DFT results

Compound & Space group & System & Method & Remark & Result \\
\hline
α-alumina & R-3c & Be-on-Al substitution, minimum-energy configuration at every charge state & DFT (r2SCAN) & not checked against measurements & relaxation volume in charge state 0 0.1 Å3 \\
amorphous Si3N4 surface with 4.3 NH2 nm⁻² and 4.3 NH nm⁻² & - & Mo(CO)6 adsorbed on a full inhibitor layer of acetylacetone (enol) (bound by Hacac + NH2* → C5H7O2* + NH3; 3.4 per nm²), less one molecule per cell,, 1.16 nm² periodic slab, gas held at 10 Pa & transition-state theory on rev-vdW-DF2//r²SCAN+rVV10 & not checked against measurements; one patch of a glass that a learned potential made; the slab has a lower form; with estimated vibrations & log10 of the equilibrium site occupancy (fraction of sites) by the intact molecule at 250 °C, neglecting reactions -8.1 \\